DFT results

Zn2GaO3(NO3) in P-62m by r²SCAN+rVV10 → net magnetic moment μ 0.00 μB/atom
Al2Ge3N4 in R-3m by DFT-r2SCAN → net magnetic moment μ 0.00 μB/atom
Ba2MgIrO6 in P-3m1 by DFT-r2SCAN → modulus of elasticity in shear 67 GPa, modulus of elasticity in tension 170 GPa
Co2ZrGe in Fm-3m by DFT-r2SCAN → modulus of elasticity in shear 77 GPa, modulus of elasticity in tension 201 GPa
LiMnAs (001) in P4/nmm by r²SCAN+rVV10 → ionization energy 3.55 eV
Mg3SbP in P4/nmm by r²SCAN+rVV10 → calculated density 3.21 g cm⁻³, signed distance to the hull of all other phases (positive above) 133 meV per atom, energy of cohesion 2.88 eV atom⁻¹
ordered In0.8Al0.2N in P21 by DFT-r2SCAN → atomic volume 14.4 A^3/atom
Sn(OH)Br in Pnma by r²SCAN+rVV10 → atomic volume 18.5 A^3/atom